Formula & Space group & Case & Theory & Remark & Defect formation enthalpy ΔH$_f$ [eV] \\
\hline
tetragonal Ta$_4$AlS$_8$ & I$\bar{4}$m2, tetragonal & neutral N$_\text{i}$, pure-element reservoirs, 26-atom supercell & r²SCAN+SOC & doubtful: it includes the strain energy of another functional's geometry & 1.89 \\
cubic CrCo$_7$ & Fm$\bar{3}$m, cubic & neutral Va$_\text{Cr}$, supercell size: 32 atoms, chemical potential limit: Cr-rich & PET-OMat-S (machine-learned potential) & - & 1.37 \\
triclinic silver arsenate & P$\bar{1}$, triclinic & neutral Va$_\text{O}$ (site 2 of 4), pure-element reservoirs, 32-atom supercell & HSE06 & doubtful: it includes the strain energy of another functional's geometry & 1.70 \\
tetragonal Rh$_2$Ni$_2$AsP & P4mm, tetragonal & neutral Va$_\text{As}$, pure-element reservoirs, 24-atom supercell & HSE06 & doubtful: it includes the strain energy of another functional's geometry & 4.41 \\
triclinic hafnium tetraiodide & P$\bar{1}$, triclinic & neutral Va$_\text{Hf}$, supercell size: 30 atoms, chemical potential limit: Hf-rich & PBEsol & doubtful: it includes the strain energy of another functional's geometry & 5.48 \\
cubic Ta$_3$Mo & Fm$\bar{3}$m, cubic & neutral Va$_\text{Ta}$ (next to 4 Mo and 4 Ta), supercell size: 32 atoms, chemical potential limit: Ta-rich & MS0 & - & 3.54 \\
monoclinic Ga$_4$Al$_4$N$_5$As$_3$ & Cm, monoclinic & neutral Va$_\text{Ga}$ (next to 2 N), pure-element reservoirs, 32-atom supercell & mBEEF & doubtful: it includes the strain energy of another functional's geometry & 0.76 \\
rhombohedral Y$_2$CS & R$\bar{3}$m, rhombohedral & neutral Cu$_\text{i}$, pure-element reservoirs, 28-atom supercell & HSE06 & doubtful: it includes the strain energy of another functional's geometry & 2.16 \\
tetragonal RbNaMg$_2$Bi$_2$ & P4mm, tetragonal & neutral Va$_\text{Mg}$, pure-element reservoirs, 24-atom supercell & PBEsol & - & 1.98 \\
half-Heusler MgCuSb & - & neutral Va$_\text{Mg}$, pure-element reservoirs, 24-atom supercell & r2SCAN & - & 0.96 \\
hexagonal Pd$_2$Ni$_{12}$Ge$_7$ & P$\bar{6}$, hexagonal & neutral Ni$_\text{Ge}$ (site 1 of 3), pure-element reservoirs, 42-atom supercell & r²SCAN+rVV10 & - & 2.05 \\
Al2TaNbO8 & C2 & neutral Al vacancy (site 1 of 2), 24-atom cell, from the pure elements & SOGGA & - & 11.76 \\
orthorhombic KNaPdS$_2$ & Cmc2$_1$, orthorhombic & neutral K$_\text{i}$, pure-element reservoirs, 50-atom supercell & PET-OMat-S (machine-learned potential) & - & 0.16 \\
trigonal Ba$_5$Sr$_2$Au$_2$ & P$\bar{3}$m1, trigonal & neutral O$_\text{i}$, pure-element reservoirs, 36-atom supercell & r2SCAN & - & -6.16 \\
tetragonal Nb$_5$Fe$_4$Si$_4$ & I4/m, tetragonal & neutral Nb$_\text{Si}$, pure-element reservoirs, 26-atom supercell & PBEsol & - & 4.40 \\
monoclinic AuTeSe & P2/c, monoclinic & neutral Va$_\text{Au}$ (4-fold site), pure-element reservoirs, 24-atom supercell & PBEsol & - & 0.92 \\